Calculated properties

tetragonal (P42/nmc) ZrO2 with Be on 3.12% of the cation sites and compensating vacancies on 1.56% of the O sites (clamped to the polar phase's (111) plane at -2% biaxial strain, in its own lowest orientation, one quasi-random Zr31BeO63 cell) was studied in GGA-PBEsol (remark: the same calculation in r2SCAN+rVV10 missed its lab check), where its energy relative to the polar o-phase (Pca2_1) film equals -31.4 meV per formula unit.
Within optB88-vdW on rev-vdW-DF2 geometries, an ordered monolayer of the carboxylic acid C12H24O3 (R-COOH → RCOO* + H*, R = 11-hydroxyundecyl, H* on a surface anion) on bare rutile TiO2(110) (remark: not checked against measurements; sensitive to the slab's thickness; a small difference, which magnifies errors) is found to have a ΔE_rxn per additional molecule for a coverage change from 2.61 to 3.49 nm⁻² (exothermic if negative) of -3.0 eV.
Within r2SCAN+rVV10, the tetragonal (P42/nmc) phase of ZrO₂ doped with Tb on 18.8% of cation sites, with 4.69% of the O sites vacant for charge compensation (unstressed, disorder represented by a single Zr₂₆Tb₆O₆₁ quasirandom cell) (remark: this method missed its lab check; the polar phase is strongly distorted; a more distorted form of the stress-free polar phase is lower; nearer to cubic than to tetragonal) is found to have an energy relative to the polar orthorhombic Pca2_1 phase of -74.3 meV per formula unit.
Hf on Si's site next to a vacancy of N in beta-Si3N4 (P63/m) (on the N site with 3 Si neighbours at a mean 1.74 Å, net spin 1 μB at charge -2 and 0 μB at charge -3) was studied in HISS (remark: such values missed their lab check), where its emission FWHM at 0 K for hole capture in charge state -3 equals 0.65 eV.
An ordered monolayer of the amine C18H39N (R-NH2 → RNH2*, R = octadecyl) on bare RuO2(110) (5.1 molecules per nm², 2 per cell) was studied in r2SCAN+rVV10 on rev-vdW-DF2 geometries (remark: not checked against measurements; r2SCAN+rVV10's magnetism here may be an artefact), where its work function Φ of the uncoated substrate equals 5.61 eV.
Within r²SCAN, an isolated [100] nanowire with a diameter of 0.78 nm, made of cubic Mo₃Si (Pm3̄n, #223) (16-atom Mo₁₂Si₄ repeat unit) (remark: magnetic here, unlike the bulk, perhaps spuriously) is found to have an average relaxation-induced bond strain with respect to the ideal as-cut geometry of -2.9 % and a maximum transverse internuclear separation d_max in the wire of 6.3 Å.
CH₃CH(CH₃)NH₂ adsorbed on the Al-terminated Ni₂Al₃(101̄1) surface was studied in RPBE//rev-vdW-DF2 (remark: the same calculation in rev-vdW-DF2 missed its lab check), where its Ead (negative = bound) equals -0.70 eV and its reaction energy to form it from the gases CH₄, NH₃ and H₂ equals 1.86 eV.
Within r²SCAN, an O atom (bonded to 1 In and 3 Zn; 1.96 Å from the defect) at interstitial H (charge +1; as a hydroxyl; nearest metals Zn at 2.3 Å, Zn at 2.5 Å, Zn at 2.5 Å, Zn at 2.5 Å and In at 2.6 Å) in amorphous ternary oxide containing indium and zinc in a mole ratio of 1 to 3 (remark: not checked against measurements; a learned potential made the glass; without the cell's charged background, about 0.2 eV higher per unit of positive charge; with the core hole its sign may differ) is found to have an initial-state O 1s core-level binding energy shift relative to the O average in the defect-free film of 0.20 eV and an initial-state O 1s core-level shift (CLS) from the same atom's binding energy in the pristine structure of 0.20 eV.
one carbon atom introduced into the amorphous Ta₄N₅ structure (mean across supercells, quantum tunneling not included) was studied in RPBE + harmonic transition-state theory on rescaled r2SCAN geometries and vibrations (remark: not checked against measurements; a most stable site has a host atom moved to another place, and a lower one may have been missed; an unconverged hop may be higher; a cell of the glass isn't fully settled; the settled glass's own saddles weren't calculated, which makes the barrier unsure; for H in metallic glasses such barriers are mostly above the measured ones; a learned potential made the glass; may be off by several orders of magnitude), where its log₁₀[D(25 °C)/(m²/s)] equals -72.6, its log₁₀[D(100 °C)/(m²/s)] equals -59.3 and its log₁₀[D(400 °C)/(m²/s)] equals -35.9.
Phosphorus trapped by the rhodium vacancy in cubic AlRh (Pm3̄m, #221) (phosphorus with 8 Al and 6 Rh in its coordination shell) was studied in r²SCAN (remark: rough, from a coarse k-mesh), where its defect relaxation volume equals 3.4 Å³.
Within r2SCAN ΔSCF on r2SCAN+rVV10 geometries, a C atom (in C2H6In; bonded to 3 H and In; one of 2 alike) of the adsorbed product of the step InMe3 → InMe2* + Me* on adsorbate-free Ge(100) with buckled Ge-Ge dimers in a p(2×2) arrangement (surface concentration Γ = 0.78 nm⁻²) (remark: not checked against measurements; the product may have lower forms) is found to have a C 1s core-electron binding energy shift (ΔCEBE) from C attached to 3 H and one In in gaseous Me3In of -1.45 eV, an initial-state term of the C 1s BE shift, ref. C bonded to 3 H and In in gaseous InMe3 of 0.50 eV and a screening part of the carbon 1s chemical shift, ref. C bound to 3 H and In in gaseous TMIn of -1.95 eV.
Within r²SCAN, interstitial Fe in V2N (P-31m) is found to have a QTAIM atomic charge q(Fe) of -1.18 e, a Fe site moment, m(Fe) of 0 μ_B, a defect relaxation volume of 12.9 Å³ and a nearest Fe–V separation of 2.02 Å.
the reaction Si3H8* → SiH3SiH2SiH2* + H* on Co/Si-terminated CoSi(100) precovered with 3.4 CO per nm² (1.17 nm² cell) was studied in rev-vdW-DF2 (remark: this method missed its lab check on clean surfaces' barriers; an adsorbate has partly split), where its activation energy of the reverse reaction from the separately adsorbed products equals 0.89 eV.
a free-standing (001) film of 6 cation layers cut from polar orthorhombic (Pca21) Hf0.5Zr0.5O2 (polar axis c, Hf and Zr in alternate planes, 1×2 cell, with 2 × (OH⁻ added on the positive face and H⁺ added on the negative face), doped with 1 Y for Hf and 1 interstitial H per 53 Å² cell, dopants in the outermost cation layer at the polarization's positive face) was studied in PBEsol on r2SCAN+rVV10 geometries (remark: the same calculation in r2SCAN+rVV10 missed its lab check; includes a lasting rearrangement of the host), where its Y segregation energy relative to the slab centre (negative if favourable) equals -1.025 eV per Y.
Within PBE0-D3(BJ)/SMD//B3LYP-D4 with 12 explicit outer waters, the aqueous-phase ligand substitution step [Hf(C₂H₃O₂)(OH)₅]²⁻ + C₂H₄O₂ ⇄ [Hf(C₂H₃O₂)₂(OH)₄]²⁻ + H₂O (ligand, in any protonation state: acetate) (remark: not checked against measurements, and ωB97M-V/SMD's mean absolute error on binding constants is 2.5 log units) is found to have a logarithmic equilibrium constant log K at 25 °C of 4.1.
Within HSE06 on r2SCAN geometries, an O atom (bonded to 4 In; 2.86 Å from the defect) at an O vacancy holding two H (charge 0; as two H on metals; the missing O was bonded to 3 In and 1 Zn; nearest metals Zn at 1.9 Å, In at 2.1 Å, In at 2.2 Å, In at 2.8 Å and In at 3.0 Å) in amorphous ternary oxide containing indium and zinc in a mole ratio of 1 to 1 (remark: such values missed their lab check; a learned potential made the glass) is found to have a ¹⁷O QCC (C_Q) of -1.48 MHz.
Within rev-vdW-DF2, CHCC(CH)O adsorbed on Ir(100) is found to have a d(C_ads–Ir_surf), shortest of 2.04 Å, a C–H bond length in the adsorbate of 1.10 Å, a longest C-C bond length in the adsorbate of 1.52 Å and a C–O bond length in the adsorbate of 1.22 Å.
gas-phase ligand exchange between MoOF₄ and TiCl₄ to form MoOClF₃ and TiCl₃F was studied in transition-state theory with Eckart tunneling on r2SCAN-D4//ωB97X-D3(BJ) (remark: not checked against measurements; part of the path wasn't followed, so the barrier may be higher), where its log10 k_HPL at 100 °C (k in cm³/molecule/s) equals -17.6, its log10 k_HPL at 200 °C (k in cm³/molecule/s) equals -16.9, its log10 k_HPL at 300 °C (k in cm³/molecule/s) equals -16.4 and its log10 k_HPL at 400 °C (k in cm³/molecule/s) equals -16.1.
Within r2SCAN molecular dynamics, one impact of a neutral 50 eV Ar atom on Si(100)-(2×1), with one H on each dimer atom (incident at 75° from the normal, on a line that passes 1.61 Å from H 1.4 Å above the top and 0.75 Å from H 1.4 Å above the top, slab at 0 K) (remark: not checked against measurements; one trajectory, not a mean) is found to have a number of lost slab bonds between the atoms that remain, after relaxing of 2 and a count of newly formed bonds among the remaining slab atoms after relaxation of 2.
An ordered monolayer of the amine C6H7N (R-NH2 → RNH2*, R = phenyl) on bare wurtzite ZnO(10-10) (2.98 molecules per nm², 1 per cell) was studied in rev-vdW-DF2 (remark: this kind of calculation missed its lab check; such tilts were far too large), where its chain tilt angle from the surface normal equals 53 °.
the product-side complex on the gas-phase ligand-exchange pathway from WO(CH₃)₂F₂ + Al(CH₃)₃ to WO(CH₃)₃F + Al(CH₃)₂F (multiplicity = 1) was studied in ωB97X-D3(BJ) (ωB97X-V for some structures), where its entropy difference ΔS vs. free reactants (298 K, 1 bar) equals -184.7 J/(mol K).
C_O-H complex near the a-HfO₂/a-InGaZn₄O₇ interface (0.2 Å into the a-HfO₂ from interface 1) was studied in TASK (remark: one site in one model; the glass itself may hold the carrier; the passivant doesn't stay bonded at the defect; includes a wider rearrangement of the stack; the same calculation in HSE06 missed its lab check), where its +5/+1 trap level above the valence band edge of amorphous InGaZn₄O₇ equals 2.04 eV.
An O atom (bonded to 2 In and 1 Ga; 2.90 Å from the defect) at interstitial H (charge +1; as a hydroxyl; nearest metals In at 2.6 Å, In at 2.7 Å, Ga at 2.7 Å, In at 2.8 Å and In at 3.0 Å) in amorphous In-Ga-Zn-O (In:Ga:Zn = 2:1:2) was studied in r²SCAN (remark: such values missed their lab check; a learned potential made the glass), where its ¹⁷O QCC (C_Q) equals 4.62 MHz and its η (EFG) equals 0.38.
Within r2SCAN with semicore states, an O atom (bonded to 2 Ga and 1 Zn at 1.81 to 1.95 Å) in amorphous ternary oxide containing gallium and zinc in a mole ratio of 2 to 1 (quenched structure 6, no defects) (remark: such values missed their lab check; a learned potential made the glass) is found to have a ¹⁷O QCC (C_Q) of 5.47 MHz.